First-principles data

Compound & Space group & System & Method & Remark & Result \\
\hline
MgO & - & palladium dopant on a magnesium site, charge state +2 & DFT (r2SCAN) & such values missed their lab check & initial-state contribution to the O 1s XPS binding-energy shift from the pristine crystal, averaged over 6 atoms 2.0 Å from the defect centre 2.22 eV \\
hydroxylated α-Al2O3(0001), with 15.3 bridging OH per nm² & - & Sb atom (in C4H12N2Sb; bonded to 2 N, and to O of the surface) of the adsorbed product of the step O-H* + Sb(NMe2)3 → O-Sb(NMe2)2* + HNMe2, coverage 0.73 per nm² & PBEsol ΔSCF on r2SCAN+rVV10 geometries & its lab check passed, but had no case like this; its calibration, in a metal, may not carry over; the product may have lower forms; less sure, as electrons probably drifted into a level that the hole pulls down & Sb 3d5/2 core-level binding energy (CLBE, from the surface's pre-adsorption vacuum level, aligned to one measured peak) 533.99 eV \\
AlN & - & calcium dopant on an aluminum site neighboring a titanium dopant on an aluminum site, charge -1, spin 1/2, about Cs symmetry, nucleus: Al with 4 N at 1.86 to 1.90 Å, 3.12 Å from the atom with the most spin, mean of 2 alike & PBEsol on HSE06 geometries & the isotropic part lacks core polarization & ²⁷Al isotropic hyperfine coupling constant 9.08 MHz; ²⁷Al dipolar hyperfine coupling b (A$_{∥}$ = a$_{iso}$ + 2b) 1.14 MHz \\
2H-MoS$_{2}$ & - & carbon dopant on a sulfur site neighboring a tungsten dopant on a molybdenum site, 2H polytype, at the measured lattice, charge 0, Cs symmetry, local vibrational mode: the 3rd highest of 3 & DFT (r2SCAN) & - & harmonic vibrational frequency 611 1/cm; harmonic wavenumber ν̃ with the defect's carbon-12 atom replaced by carbon-13 591 1/cm \\
amorphous In-Ga-Zn oxide (In:Ga:Zn = 3:2:1) & - & metal atom (of those within 4 Å) whose 1s level changes most at an O vacancy (charge +2) & LAK ΔSCF on r2SCAN geometries & not checked against measurements; a learned potential made the glass; some sites include a lasting rearrangement of the glass & Ga 2p binding energy shift scatter (1σ, 9 sites where the selected atom is Ga) 0.51 eV \\
GaP & - & technetium dopant on a gallium site, energetically preferred configuration in each charge state & DD-r2SCAN & not checked against measurements & one third of the trace of the isotropic elastic dipole tensor, Tr(P)/3, in the 0 charge state (positive if the defect expands the lattice) -1.3 eV \\
amorphous indium gallium oxide with an atomic In:Ga ratio of 3:1 & - & O atom (bonded to 4 In at 2.15 to 2.36 Å), defect-free, melt-quenched sample 7 & HSE06 on r2SCAN geometries & such values missed their lab check; a learned potential made the glass & oxygen-17 quadrupolar coupling C_Q 2.41 MHz \\
Ta & #229 & random distribution of Mg on the Ta sublattice, 12.0 defects per 100 lattice sites & DFT (PBEsol) & - & mass per unit volume 15.2 g/cm3; ΔV/V$_{0}$ vs. the defect-free crystal with equal site count (uncertainty ≥ 0.5 percentage points) 1.1 % \\
CCHCH$_{2}$CCCHCHC adsorbed on Rh(211) with an O precoverage of 5.6 nm⁻² & - & slab cell with a surface area of 1.07 nm² & optB88-vdW//rev-vdW-DF2 & the same calculation in rev-vdW-DF2 missed its lab check on clean surfaces; the surface itself rearranges; the layer rearranges into a higher form than its reference, and a lower one may exist; the search may have missed a lower arrangement of the layer & formation energy relative to CH$_{4}$(g) and H$_{2}$(g) 8.93 eV; ΔΔE_ads vs. clean surface (positive = weaker binding) 1.40 eV \\
amorphous SiO2 with 2.1 OSiMe3 and 2.1 OH per nm² & - & Hf atom (bonded to 4 Br, and to 2 O of the surface) of intact adsorbed HfBr4, coverage 0.69 per nm² & PBEsol ΔSCF on r2SCAN+rVV10 geometries & not checked against measurements; one small patch, and a learned potential made the glass; the surface is metastable, as it has a lower form; less sure for a transition metal in a compound & Hf 4f7/2 binding energy shift relative to Hf bonded to 4 Br in gas-phase HfBr$_{4}$ -1.97 eV \\
[MoO$_{3}$(C$_{3}$H$_{2}$O$_{4}$)(H$_{2}$O)]2- + C$_{3}$H$_{4}$O$_{4}$ = [MoO$_{2}$(C$_{3}$H$_{2}$O$_{4}$)(C$_{3}$H$_{3}$O$_{4}$)(OH)]2- + H$_{2}$O (aqueous) & - & ligand, in any protonation state: malonate & r2SCAN-D4/SMD//B3LYP-D4 with no outer waters & not checked against measurements, and ωB97M-V/SMD's mean absolute error on binding constants is 9.3 log units & log K$_{eq}$ at 25 °C 6.3 \\
H interstitial defect near the Si$_{3}$N$_{4}$–GaN(1-100) interface & - & 3.4 Å inside a-Si$_{3}$N$_{4}$ from interface 2, coordinated by 1 N (q = +1) or 1 Si (q = -1) & HISS & one site in one model; one charge is only metastable; the H stays a proton, with its electrons on the stack's own atoms; not converged with the cell's size; the same calculation in HSE06 missed its lab check & +1/0 CTL relative to the GaN VBM 4.94 eV \\